Computed values

δ-SnAu (P6₃/mmc), point defect Cd_Sn, 1 of 16 replaced
functional: BLYP
remark: doubtful: it includes the strain energy of another functional's geometry
substitution energy E_sub: -0.16 eV

AlGa₃As₂P₂ (P1), point defect Cd_Ga (site 3 of 3), 1 of 12 replaced
functional: DFT (PBEsol)
substitution energy E_sub: 1.37 eV

titania (P3₁21), point defect P_O, 1 of 18 replaced
functional: DFT (r2SCAN)
substitution energy E_sub: 5.78 eV

stishovite (silicon dioxide), point defect Al_Si, 1 of 8 replaced
functional: SevenNet-l3i5 (machine-learned potential)
substitution energy E_sub: 0.35 eV

α-LaS2 (P21/c), P substituting for S (next to 5 La), 1 in 16
functional: LAK
remark: doubtful: it includes the strain energy of another functional's geometry
substitution energy E_sub: 3.43 eV

AlIn₂Sc₂N₅ (R3m), point defect Co_Al, 1 of 4 replaced
functional: MACE-MPA-0 (machine-learned potential)
substitution energy E_sub: 3.53 eV

chalcopyrite silver gallium diselenide, point defect As_Se, 1 of 16 replaced
functional: SevenNet-0 (machine-learned potential)
substitution energy E_sub: 0.86 eV

SnSi3 (P-4m2), As substituting for Sn, 1 in 8
functional: DFT (PBEsol)
remark: doubtful: it includes the strain energy of another functional's geometry
substitution energy E_sub: 0.14 eV

rock salt zirconium mononitride (Fm3̄m), point defect B_N, 1 of 27 replaced
functional: SevenNet-l3i5 (machine-learned potential)
substitution energy E_sub: 1.62 eV

RuB2-type osmium diboride, point defect Mn_Os, 1 of 8 replaced
functional: DFT (r2SCAN)
remark: doubtful: it includes the strain energy of another functional's geometry
substitution energy E_sub: -0.30 eV

MgSb2O6 (P42/mnm), F substituting for O (site 1 of 2), 1 in 24
functional: r2SCAN+D3(BJ)-ATM
substitution energy E_sub: 0.43 eV

Ga₄Se₃S (P3m1), point defect Fe_Ga (site 6 of 8), 1 of 24 replaced
functional: vdW-DF2
remark: doubtful: it includes the strain energy of another functional's geometry
substitution energy E_sub: 1.26 eV

SnMg₂SiN₄ (I4̄), point defect Ga_Mg (site 1 of 2), 1 of 8 replaced
functional: MACE-MPA-0 (machine-learned potential)
substitution energy E_sub: 0.78 eV

ZnHgSeTe (R3m), point defect Bi_Te, 1 of 7 replaced
functional: SevenNet-0 (machine-learned potential)
substitution energy E_sub: 0.67 eV

TiSi2TaC4 (P3m1), V substituting for Ti, 1 in 4
functional: MACE-MPA-0 (machine-learned potential)
substitution energy E_sub: 0.50 eV

zinc blende gadolinium(II) oxide, point defect Zr_Gd, 1 of 16 replaced
functional: SevenNet-l3i5 (machine-learned potential)
substitution energy E_sub: -0.34 eV